DFT results

Formula; System; Functional; Remark; Result
reaction Co(CH3CH(CH2)CH3)(tmeda)Cl* + H* → Co(tmeda)Cl* + CH3CH(CH3)CH3* on Al/Co-terminated CoAl(110); tmeda: tetramethylethylenediamine; rev-vdW-DF2; "the barrier may be far too high, as the path may not begin at the reactant's lowest pose; the path may not begin at the reactant's pose; further bonds break past the saddle"; "Co-C distance in the transition state (breaking bond) 2.08 Å; C-H distance in the transition state (forming bond) 1.54 Å; magnitude of the transition state's imaginary frequency (rigid slab) 587 cm-1; net Bader charge on the adsorbate in the transition state -0.41 e; zero-point correction to the forward barrier 0.06 eV"
Co–ring bond cleavage in adsorbed Co(cyclo[C(CHCH₃)CHCHCHCH]) on Co(0001), giving Co* and cyclo[C(CHCH₃)CHCHCHCH]*; -; rev-vdW-DF2; -; "Co-C distance in the transition state (breaking bond) 2.53 Å; magnitude of the transition state's imaginary frequency (rigid slab) 23 cm-1; net Bader charge on the adsorbate in the transition state -0.52 e; zero-point correction to the forward barrier -0.01 eV"
Co(CO)₃* → Co(CO)₂* + CO* on Si-terminated CoSi₂(111) with 16.1 preadsorbed Si atoms/nm²; 1.12 nm² cell; rev-vdW-DF2; -; "Co-C distance in the transition state (breaking bond) 2.42 Å; magnitude of the transition state's imaginary frequency (rigid slab) 144 cm-1; net Bader charge on the adsorbate in the transition state -0.88 e; zero-point correction to the forward barrier -0.01 eV"
reaction CoCp(CO)* → Co(CO)* + (Cp)* on Co/Si-terminated CoSi(100); -; rev-vdW-DF2; -; "Co-C distance in the transition state (breaking bond) 2.88 Å; magnitude of the transition state's imaginary frequency (rigid slab) 48 cm-1; net Bader charge on the adsorbate in the transition state -0.92 e; zero-point correction to the forward barrier -0.07 eV"